Calculated properties

surface reaction TiHBr3* → TiBr3* + H* on the Al-terminated γ-TiAl(110) surface; rev-vdW-DF2; TS Ti···H distance (bond cleavage): 2.99 Å; magnitude of the TS imaginary frequency with the slab atoms held fixed: 23 1/cm; q_Bader(ads) at the TS: -1.69 e; zero-point energy correction to the forward activation energy: -0.03 eV
the reaction TiHCl3* → TiCl3* + H* on Al-terminated Al3Ti(110); rev-vdW-DF2; TS Ti···H distance (bond cleavage): 2.96 Å; magnitude of the TS imaginary frequency with the slab atoms held fixed: 533 1/cm; q_Bader(ads) at the TS: -1.85 e; zero-point energy correction to the forward activation energy: -0.09 eV